Measurements on Eu2Ti2O7 (Fd-3m) find a density of 6510 kg/m³, or 6.51 g/cm³. Calculations on Eu2Ti2O7 [Fd-3m] with DFT-r2SCAN yield a formation energy relative to the convex hull of 0.0 meV/atom, a crystal binding energy relative to isolated atoms of 6.40 eV atom⁻¹ and a mass density of 6.40 g cm⁻³.

With r2SCAN+U, we obtain for K3Na3NiF8 [R-3m] an electric field gradient Vzz at K of -4.22 ×10²¹ V/m², a η of the EFG at K of 0.15, an unsigned quadrupole coupling constant (QCC) of K of 6.16 MHz, a highest NQR transition frequency for K of 3.09 MHz, an electric field gradient Vzz at Na of 0.99 ×10²¹ V/m² and a η of the EFG at Na of 0.22.

Calculations on TiVPt2 [P4/mmm] with DFT-r2SCAN yield a Curie-Weiss temperature θCW of -330 K.

With r2SCAN+U, we obtain for Rb3NiO3 [Cmcm] an energy offset ΔE to the next same-spin valence band of 0.00 eV.

With DFT-r2SCAN, we obtain for Mg6PdIn [P4/mmm] a free-carrier plasma energy without interband screening of 6.49 eV, a minimum unscreened ħω_p over polarizations of 6.36 eV, a lowest plasmon excitation energy of 11.68 eV, a plasmonic figure of merit −ε′/ε″ at 633 nm of 1.3, a solar absorptance αs (opaque) of 19 % and a T_vis of a 10 nm film of 21 %.

Calculations on Ti3Sn [Pmmn] with DFT-r2SCAN yield a volume-specific absorption cross-section σ_abs/V of a small sphere in H₂O (400–700 nm) of 14 μm²/μm³ and a volume-specific absorption cross-section σ_abs/V of a small sphere in H₂O (700–1350 nm) of 4.6 μm²/μm³.

With DFT-r2SCAN, we obtain for Sc2ZrIr [Cmcm] a V/N of 21.2 Å³ per atom.

With DFT-r2SCAN, we obtain for Pd12Bi3Te [P4/mmm] a palladium 4d density of states at the Fermi energy per eV per palladium atom of 0.60, a bismuth 6s density of states at the Fermi energy per eV per bismuth atom of 0.051, a bismuth 6p density of states at the Fermi energy per eV per bismuth atom of 0.65, a tellurium 5s density of states at the Fermi energy per eV per tellurium atom of 0.048 and a tellurium 5p density of states at the Fermi energy per eV per tellurium atom of 1.44.

Calculations on AgV6O15 [P-1] with r2SCAN+U yield a silver 4d density of states at the Fermi energy per eV per silver atom of 0.005, a vanadium 3d density of states at the Fermi energy per eV per vanadium atom of 0.28 and an oxygen 2p density of states at the Fermi energy per eV per oxygen atom of 0.018.

With DFT-r2SCAN, we obtain for YHf2Ir3 [P4/mmm] an imaginary part of the dielectric constant due to interband transitions at 0.5 eV of 51, an imaginary part of the dielectric constant due to interband transitions at 0.75 eV of 32, an imaginary part of the dielectric constant due to interband transitions at 1 eV of 45, an imaginary part of the dielectric constant due to interband transitions at 1.25 eV of 33, an imaginary part of the dielectric constant due to interband transitions at 1.5 eV of 27 and an imaginary part of the dielectric constant due to interband transitions at 2 eV of 18.

With r2SCAN + spin-orbit coupling, we obtain for NaSrBiCl6 [P-31c] a r²SCAN energy gap with spin-orbit interaction of 3.46 eV.

Calculations on ScPdAg [Cmcm] with DFT-r2SCAN yield a R(450 nm) of 43 %, a R(550 nm) of 45 %, a R(633 nm) of 54 % and a R(650 nm) of 55 %.

With DFT-r2SCAN, we obtain for Hf2Ni9Ge [P4/mmm] a second-order elastic constant C11 of 301 GPa, a second-order elastic constant C12 of 150 GPa, a second-order elastic constant C13 of 159 GPa, a second-order elastic constant C33 of 292 GPa, a second-order elastic constant C44 of 124 GPa and a second-order elastic constant C66 of 114 GPa.

Calculations on CaGaGe3 [P21/m] with DFT-r2SCAN yield an imaginary part of the dielectric constant due to interband transitions at 3 eV of 19 and an imaginary part of the dielectric constant due to interband transitions at 5 eV of 8.3.

Calculations on C10H17IO5 [P21] with r2SCAN+rVV10 yield an I 5p orbital occupancy per atom of 5.0 and a VBM-referenced center of mass of the occupied I 5p partial DOS of -0.87 eV.

Calculations on Sc6GaP2 [Immm] with DFT-r2SCAN yield a total magnetic moment per atom of 0.00 μ_B/atom.